Computed values

a-Al2O3 (7.2 OH/nm²), reaction O-H* + MoCl5 → O-MoCl4* + HCl at a full inhibitor layer of aniline (bound by aniline + OH* → C6H6N* + H2O; 4.5 per nm²), less one molecule per cell,, 1.11 nm² periodic slab model; r2SCAN+rVV10 (remark: a surface atom is drawn up, over an unknown barrier; an unconfirmed saddle; one patch of a glass that a learned potential made; the slab has a lower form); Bader charge of the reacting O atom at the transition state: -1.30 e; Bader charge of the reacting H atom at the transition state: 0.44 e; Bader charge of the reacting Mo atom at the transition state: 2.01 e; Bader charge of the reacting Cl atom at the transition state: -0.42 e
Cu2O(100) with 5.6 bridging OH per nm² (a model of copper's native oxide), reaction RuCpEt(CO)2 → Ru(C5H5)Et(CO)* + CO (RuCpEt(CO)2 = dicarbonyl(cyclopentadienyl)(ethyl)ruthenium), 1.43 nm² cell; r2SCAN+rVV10; Bader charge of the reacting O atom at the transition state: -1.17 e; Bader charge of the reacting Ru atom at the transition state: 0.81 e; Bader charge of the reacting C atom at the transition state: 1.03 e
amorphous HfO2 with 6.7 OH per nm², reaction O-H* + Hf(NMe2)4 → O-Hf(NMe2)3* + HNMe2 (Hf(NMe2)4 = tetrakis(dimethylamido)hafnium) at a full inhibitor layer of pivalic acid (bound by tBuCOOH + OH* → C5H9O2* + H2O; 3.3 per nm²), less one molecule per cell,, 1.19 nm² cell; r2SCAN+rVV10 (remark: one patch of a glass that a learned potential made); Bader charge of the reacting O atom at the transition state: -1.35 e; Bader charge of the reacting H atom at the transition state: 0.45 e; Bader charge of the reacting Hf atom at the transition state: 2.41 e; Bader charge of the reacting N atom at the transition state: -1.23 e
Mo(CO)6-treated amorphous SiO2 (4.1 OH/nm², Mo(CO)5 adsorbed, CO released), reaction Mo(CO)5* + H2 → Mo(CO)5(H2) (which leaves the surface), 1.45 nm² periodic slab model; r2SCAN+rVV10 (remark: one patch of a glass that a learned potential made; the slab has a lower form); Bader charge of the reacting O atom at the transition state: -1.50 e; Bader charge of the reacting Mo atom at the transition state: 1.43 e